Simulation summary

Task: estimate the r²SCAN result for the (0001) surface of CoTa3S6 [P6322].
Answer: E<sub>vac</sub> − E<sub>F</sub> 4.52 eV

Task: estimate the PBEsol result for Ti<sub>10</sub>O<sub>19</sub> [#12].
Answer: formation enthalpy -3.10 eV/atom
Measurements on Ti10O19 (phase not stated) find a formation enthalpy of -8967.7 kJ/mol (298 K).

Task: estimate the r²SCAN result for Na<sub>26</sub>GaNb<sub>7</sub>O<sub>32</sub> [#1].
Answer: net spin moment 0.00 μB per atom

Task: estimate the r²SCAN+rVV10 result for Rh<sub>4</sub>GaGeAs<sub>2</sub>(01-1) [#1].
Answer: specific surface energy 1.08 J/m^2

Q: What does r²SCAN+rVV10 give for P<sub>28</sub>S<sub>5</sub> [#7]?
A: The mean atomic volume is 21.6 Å³/atom.

Task: estimate the PBEsol result for CsRbPdGe<sub>2</sub> [#2].
Answer: net spin moment 0.00 μB per atom

Q: What does r²SCAN+rVV10 give for Mo<sub>2</sub>SiO<sub>8</sub> [#20]?
A: The net spin moment is 0.00 μB per atom.

Task: estimate the the Bethe-Salpeter equation (on r²SCAN's bands, from G0W0's gap) result for Be<sub>6</sub>BCl<sub>3</sub>F<sub>12</sub> [#160] (gap: G0W0).
Answer: calculated lowest dipole-allowed excitonic transition energy (using the G_0W_0 gap) 6.89 eV